Calculations on an O atom (bonded to 2 Si at 1.61 to 1.64 Å with an angle of 152°; 2.0 Å from the defect's centre; 5.5 Å into the amorphous SiO2 from the interface) at a Si dangling bond (backed by three O) with added F (charge 0; 5.6 Å into the amorphous SiO2 from the interface) in a stack of nitrided SiO2 on Si(001) with PBEsol ΔSCF on HSE06 geometries (remark: atoms' shifts narrowly missed their lab check; one small model of the interface) yield an O 1s chemical shift relative to the same atom in the absence of the defect of 0.34 eV, an initial-state term of ΔEB(O 1s) relative to the same atom in the defect-free model of 0.22 eV and a ΔEB^final(O 1s), screening term only, vs. the same atom without the defect of 0.12 eV.
Calculations on the gas-phase reaction V(tBu)4 → V(tBu)3 + tBu with PBE0-D3(BJ) yield a d_reactant(V-C), leaving ligand of 2.085 angstrom, a total Mayer-Wiberg bond order to the leaving ligand of 0.78, a relaxed force constant of the cleaved bond, before cleavage of 153 N/m, a net Bader charge on the leaving group in the reactant of -0.41 e and an electronic bond dissociation energy without fragment relaxation of 233 kJ/mol.
With ωB97M-V//ωB97X-D3(BJ), we obtain for gaseous NHiPr (name: isopropylaminyl radical) an adiabatic electron affinity of 0.69 eV.
With rev-vdW-DF2//r2SCAN+rVV10, we obtain for the reaction Ru(tmm)(CO)3 → Ru(tmm)(CO)2* + CO (Ru(tmm)(CO)3 = tricarbonyl(trimethylenemethane)ruthenium) at a full inhibitor layer of 3-hexyne (bound by hexyne + H* → C6H11*; 2.5 per nm²) on OH-terminated amorphous HfO2 (6.7 OH nm⁻²) (1.19 nm² periodic slab model) (remark: not checked against measurements; a higher saddle may lie on the way; from a constrained structure, not a true saddle; one patch of a glass that a learned potential made) a transition-state energy relative to the separated reactants of 3.11 eV, a surface reaction barrier starting from the adsorbed state of 3.67 eV and a change in transition-state energy due to the inhibitor (inhibited − uninhibited, most favorable site on each) of 2.22 eV.
Calculations on C on O's site next to N on O's site in bixbyite In2O3 (Ia-3) (charge +3, C1 symmetry, local vibrational mode: the 3rd highest of 7) with RPBE at r2SCAN's lattice (remark: its lab check passed, but had no case like this) yield a ν_harm of 969 cm⁻¹.
With PBEsol on r2SCAN+rVV10 geometries, we obtain for an unsupported (001) nanosheet comprising 2 cationic layers of orthorhombic Pca21-ZrO2 (polar axis ∥ c, bare, relaxed in-plane cell, as-cut areas, +/− faces defined by as-cut P) (remark: not checked against measurements) a ΔE_bulk of the parent phase relative to the m-phase (P21/c) of 52.3 meV per cation.
With ωB97M-V//ωB97X-D3(BJ), we obtain for the gas-phase ion-pair formation e⁻ + Si(CF3)Cl2 → SiCl2⁺ + CF3⁻ + e⁻ (remark: not checked against measurements) a 0 K thermochemical limit for the reaction of 9.41 eV.
With HSE06 on r2SCAN geometries, we obtain for an In atom (bonded to 5 O; 2.62 Å from the defect) at an O vacancy holding two H (charge +2; as one H on metal and a hydroxyl; the missing O was bonded to 1 Ga and 3 Zn; nearest metals Zn at 1.8 Å, Zn at 1.9 Å, Zn at 2.1 Å, Ga at 2.4 Å and In at 3.4 Å) in amorphous oxide with a metal composition of In:Ga:Zn = 1:2:1 (remark: such values missed their lab check, which had only other elements; a learned potential made the glass) a ¹¹⁵In nuclear quadrupole coupling constant (C_Q) of 191 MHz.